First-principles data

AuAgSn2 (space group No. 156), same cell size and shape as AuCuSn2; DFT-r2SCAN; mean density of states in a window of roughly ±0.4 eV centred on E_F 0.296 states/eV per atom
HfVO4 (space group No. 7), (001) plane strained biaxially by -3%; DFT-PBEsol; mean density of states in a window of roughly ±0.4 eV centred on E_F 0.348 states/eV per atom; spin polarisation in the vicinity of the Fermi level 93.58 %; maximum atom-resolved spin moment 0.968 μB; strain energy per atom 22.93 meV per atom; average in-plane normal stress (+ tensile, − compressive) -11.76 GPa
MoVSn2Se8 (space group No. 6), (001) plane strained biaxially by +0.8%; rev-vdW-DF2; mean density of states in a window of roughly ±0.4 eV centred on E_F 0.417 states/eV per atom; strain energy per atom 0.603 meV per atom; average in-plane normal stress (+ tensile, − compressive) 0.487 GPa
tetragonal dimanganese antimonide; DFT-PBEsol; mean density of states in a window of roughly ±0.4 eV centred on E_F 0.901 states/eV per atom; maximum atom-resolved spin moment 3.240 μB; vs measured: ordered moment 3.9 μB (for Mn, site II, neutron diffraction)